{"compound": "HfZrSe2H4", "space_group": "Pm", "method": "DFT-HSE06", "cell volume per atom [Å³ per atom]": 12.0}
{"compound": "trigonal Sn3Pb3S2Se4", "space_group": "P-3m1, no. 164", "system": "(10-10) surface plane, 10.9 Å film", "method": "HISS", "calculated E_gap [eV]": 0.95}
{"compound": "monoclinic barium diselenite (BaSe2O5)", "space_group": "C2/c, no. 15", "system": "2D form, 1 layer", "method": "rVV10", "CBM depth below vacuum [eV]": 3.39}
{"compound": "Pd2Pt3", "system": "slab model of the (110) surface, about 8 Å thick ({100} on the underlying cubic axes)", "method": "HISS", "calculated E_gap [eV]": 0.00}